Within HSE, InGa2AlP4 (I-4, No. 82) is found to have a calculated direct band gap of 2.364 eV. In6AlAs7 (R3m, No. 160) (keeping the In6AlP7 lattice) was studied in HSE, where its calculated direct band gap equals 1.202 eV. Within HSE, RbMg4As3 (P4/mmm) (on the lattice of RbMg4Sb3) is found to have a calculated direct band gap of 1.624 eV. Within WC, palmierite-type Ba3Nb2O8 (-0.8% isotropic strain within the (0001) plane) is found to have a calculated direct band gap of 4.629 eV. Within DD-r²SCANH, OF2 (I4_1/amd, No. 141) (at 1 gigapascals) is found to have a calculated direct band gap of 11.61 eV. Within v2-sregTM, Y2AlInCl8 (P-1, No. 2) is found to have a calculated direct band gap of 2.449 eV. Within MS1, SrLuAuS3 (Cmcm, No. 63) is found to have a calculated direct band gap of 2.014 eV. Within HSE, Mg2SSe (P-4m2) (+1.2% uniaxial strain along [001]) is found to have a calculated direct band gap of 3.828 eV. Within GGA-PBEsol, ZnTaVO6 (P1, No. 1) (+1% isotropic strain within the (001) plane) is found to have a calculated direct band gap of 2.561 eV. Within r²SCAN+D3(BJ)-ATM, ZnGa2S2Te2 (C2, No. 5) is found to have a calculated direct band gap of 1.363 eV. Within HSE, CuLu3Sb2Te2 (P-4m2) is found to have a calculated direct band gap of 1.911 eV and a directionally averaged hole effective mass (harmonic mean) of 0.898 m₀. Within r²SCAN+D3(BJ)-ATM, MgSe2 (Pnnm, No. 58) (keeping the MgTe2 lattice) is found to have a calculated direct band gap of 1.251 eV.